Simulation summary

amorphous InGaZnO4 of low density (5.24 g/cm³), O atom (bonded to 2 In and 1 Ga; 3.20 Å from the defect) at an O vacancy holding two H (charge 0; as two H on metals; the missing O was bonded to 2 In and 2 Zn; nearest metals Zn at 2.1 Å, In at 2.2 Å, Zn at 2.6 Å, In at 3.2 Å and Ga at 3.4 Å) | LAK on r²SCAN geometries (remark: such values missed their lab check; a learned potential made the glass; includes a lasting rearrangement of the glass) | nuclear quadrupole coupling constant C_Q of ¹⁷O: 3.16 MHz
amorphous In-Ga-Zn-O (In:Ga:Zn = 1:1:2), O atom (bonded to 2 In and 1 Ga at 1.88 to 2.10 Å), defect-free, melt-quenched sample 6 | r²SCAN with semicore states (remark: such values missed their lab check; a learned potential made the glass) | nuclear quadrupole coupling constant C_Q of ¹⁷O: 5.09 MHz